Computed values

Task: estimate the PBEsol result for substitutional Mo (site 3 of 3) in open-framework silicon (Si24) [Cmcm] (1 in 36).
Answer: total spin magnetic moment of the cell 2 Bohr magnetons and highest spin magnetic moment among all atomic sites 1.225 Bohr magnetons

Q: What does LDA give for an Ag dopant on a Si site in β-silicon nitride (1 in 18) (remark: doubtful: the moment doesn't fit the electron count, so bands are partly filled on this k-mesh)?
A: The total spin magnetic moment of the cell is 2.582 Bohr magnetons and the highest spin magnetic moment among all atomic sites is 0.558 Bohr magnetons.